Rh vacancy in Rh2Si (Pnma) was studied in r2SCAN (remark: not checked against measurements), where its migration volume along a equals 2.5 Å³, its Vineyard prefactor for migration along a equals 18 THz and its absolute value of the saddle-point imaginary phonon frequency for diffusion along a equals 3.4 THz. Within r2SCAN, the Si vacancy (V_Si) in Ni₂Si (Pnma, No. 62) (remark: not checked against measurements; a lower path may exist) is found to have a saddle-point volume minus initial-state volume for a jump along c of 3.0 Å³, a Vineyard attempt frequency along c of 19 THz and an unstable-mode frequency (magnitude) at the saddle point for diffusion along [001] of 3.6 THz. Within r2SCAN, the Al self-interstitial (Alᵢ) in LiAl (Fd3̄m, No. 227) (remark: not checked against measurements; its lowest form is Al on Li's site plus Li interstitial) is found to have a migration volume ΔV_m of 4.4 Å³, an attempt frequency from Vineyard theory of 9.3 THz and an imaginary mode frequency at the transition state (absolute value) of 1.8 THz. Within r2SCAN, the Si vacancy (V_Si) in IrSi (Pnma, No. 62) (remark: not checked against measurements; the perfect crystal would probably distort at 0 K; a lower path may exist; the crystal distorts easily, so it may depend on the cell) is found to have a migration volume along a of 3.1 Å³ and an absolute value of the saddle-point imaginary phonon frequency for diffusion along a of 2.3 THz. Within r2SCAN, paired Al and Hf vacancies in Al₃Hf (I4/mmm, No. 139) (Al3Ti-type structure) (remark: not checked against measurements; a lower path may exist) is found to have a saddle-point volume minus initial-state volume for a jump along c of 1.4 Å³, a Vineyard attempt frequency along c of 65 THz and an unstable-mode frequency (magnitude) at the saddle point for diffusion along [001] of 1.8 THz. The Si self-interstitial (Siᵢ) in RhSi (Pnma, No. 62) was studied in r2SCAN (remark: not checked against measurements; a lower path may exist), where its migration volume along a equals 3.9 Å³, its Vineyard prefactor for migration along a equals 0.75 THz and its absolute value of the saddle-point imaginary phonon frequency for diffusion along a equals 4.5 THz. The Al self-interstitial (Alᵢ) in Cu₂Al₃ (P3̄m1, No. 164) was studied in r2SCAN (remark: not checked against measurements), where its saddle-point volume minus initial-state volume for a jump along c equals 0.0 Å³, its Vineyard attempt frequency along c equals 9.1 THz and its unstable-mode frequency (magnitude) at the saddle point for diffusion along [001] equals 2.2 THz. Within r2SCAN, Al on Zr's site paired with one Zr vacancy in Al3Zr (I4/mmm) (D023 structure) (remark: not checked against measurements; a lower path may exist) is found to have a saddle-point volume minus initial-state volume for a jump along c of 5.9 Å³ and an unstable-mode frequency (magnitude) at the saddle point for diffusion along [001] of 3.6 THz. Within r2SCAN, hafnium-on-silicon-site plus silicon monovacancy pair in HfSi₂ (Cmcm, No. 63) (remark: not checked against measurements) is found to have a saddle-point volume minus initial-state volume for a jump along c of 3.3 Å³, a Vineyard attempt frequency along c of 14 THz and an unstable-mode frequency (magnitude) at the saddle point for diffusion along [001] of 0.8 THz. Within r2SCAN, paired Au and Al vacancies in AuAl (P2₁/m, No. 11) (lattice parameter β = 92 deg) (remark: not checked against measurements; a lower path may exist) is found to have a migration volume across (100) of -1.2 Å³, a ν* (Vineyard) for the hop across (100) of 100 THz and a saddle-point imaginary frequency ν_i, absolute value, for the hop across (100) of 0.9 THz. Within r2SCAN, interstitial Si in HfSi (Pnma) (remark: not checked against measurements) is found to have a migration volume along a of 5.1 Å³, a Vineyard prefactor for migration along a of 2.5 THz and an absolute value of the saddle-point imaginary phonon frequency for diffusion along a of 2.3 THz. Within r2SCAN, the Al self-interstitial (Alᵢ) in OsAl (Pm3̄m, No. 221) (remark: not checked against measurements; a lower path may exist; uses lower magnetic states in which it wasn't relaxed) is found to have a migration volume ΔV_m of 1.5 Å³, an attempt frequency from Vineyard theory of 0.70 THz and an imaginary mode frequency at the transition state (absolute value) of 2.4 THz. A lattice vacancy (V_Ru) in Ru (P6₃/mmc, No. 194) was studied in r2SCAN (remark: not checked against measurements), where its in-plane migration volume ΔV_m (basal plane) equals 2.6 Å³, its Vineyard attempt frequency in the basal plane equals 32 THz and its absolute value of the imaginary vibrational frequency at the transition state for diffusion within the basal plane equals 4.6 THz. Within r2SCAN, rhenium-on-aluminum-site plus aluminum monovacancy pair in Re₂Al (I4/mmm, No. 139) (remark: not checked against measurements; uses lower magnetic states in which it wasn't relaxed) is found to have an in-plane migration volume ΔV_m (basal plane) of 7.2 Å³, a Vineyard attempt frequency in the basal plane of 3.2 THz and an absolute value of the imaginary vibrational frequency at the transition state for diffusion within the basal plane of 7.8 THz. La on Al's site paired with one Al vacancy in Al2La (Fd-3m) was studied in r2SCAN (remark: not checked against measurements), where its migration volume ΔV_m equals 12.8 Å³, its attempt frequency from Vineyard theory equals 1.8 THz and its imaginary mode frequency at the transition state (absolute value) equals 3.8 THz. Within r2SCAN, Ti vacancy in TiSi2 (Cmcm) (remark: not checked against measurements; a lower path may exist) is found to have a migration volume along a of 6.5 Å³, a Vineyard prefactor for migration along a of 970 THz and an absolute value of the saddle-point imaginary phonon frequency for diffusion along a of 2.2 THz. Calcium-on-aluminum-site plus aluminum monovacancy pair in Al₂Ca (Fd3̄m, No. 227) was studied in r2SCAN (remark: not checked against measurements), where its migration volume ΔV_m equals 8.3 Å³, its attempt frequency from Vineyard theory equals 2.1 THz and its imaginary mode frequency at the transition state (absolute value) equals 3.8 THz. Iridium-on-aluminum-site plus aluminum monovacancy pair in Al₃Ir (P6₃/mmc, No. 194) was studied in r2SCAN (remark: not checked against measurements; a lower path may exist; a lower form of the defect may exist; the crystal distorts easily, so it may depend on the cell), where its saddle-point volume minus initial-state volume for a jump along c equals 6.0 Å³, its Vineyard attempt frequency along c equals 5.9 THz and its unstable-mode frequency (magnitude) at the saddle point for diffusion along [001] equals 2.5 THz. Within r2SCAN, Al vacancy in Al2Ti (Cmmm) (with the a axis shorter than b) (remark: not checked against measurements) is found to have a migration volume along a of 2.2 Å³, a Vineyard prefactor for migration along a of 6.9 THz and an absolute value of the saddle-point imaginary phonon frequency for diffusion along a of 4.7 THz. Within r2SCAN, aluminum-on-palladium-site plus palladium monovacancy pair in Pd₂Al₃ (P3̄m1, No. 164) (remark: not checked against measurements; a lower path may exist) is found to have a saddle-point volume minus initial-state volume for a jump along c of 8.5 Å³, a Vineyard attempt frequency along c of 14 THz and an unstable-mode frequency (magnitude) at the saddle point for diffusion along [001] of 3.6 THz. Within r2SCAN, Y on Si's site paired with one Si vacancy in YSi (Cmcm) (remark: not checked against measurements; uses lower magnetic states in which it wasn't relaxed) is found to have a migration volume along a of 21.3 Å³, a Vineyard prefactor for migration along a of 5.8 THz and an absolute value of the saddle-point imaginary phonon frequency for diffusion along a of 1.9 THz.